Calculated properties

Formula & Space group & Method & Remark & Energy of mixing from Cs2UBr6 and K2UBr6 in the Fm-3m structure [meV/atom] \\
\hline
CsKUBr$_{6}$ & F$\bar{4}$3m & MS-PBEl & doubtful: it includes the strain energy of another functional's geometry & -5.320 \\